First-principles data

Calculations on Cu₅Al₃Pt₄Ta₂Ti₂ (Fmm2) with PBEsol (remark: doubtful: the cell and its end members may not have kept one structure) yield a TiTaPt₂Al₄–TiTaPt₂Cu₄ mixing energy (Pmm2 endmembers as reference) of -11.87 meV per atom.